## OH-terminated α-cristobalite SiO₂(101) with 4.9 single Si-OH groups per nm², band of the Si-O stretch of OH bonded to Si (mixed with the bend of OH bonded to Si; motion of the slab's own bonds; 8 modes per cell) at the reacting site before the step O-H* + SiMe3Cl → O-SiMe2Cl* + CH4, in-plane cell area of 1.6 nm²
r2SCAN+rVV10 results
mean bond distance of the stretching bonds: 1.630 Å
Cartesian IFC between the bonded atoms in the bond direction: 26.3 eV/Å²
contrib. of named motion to band: 52 %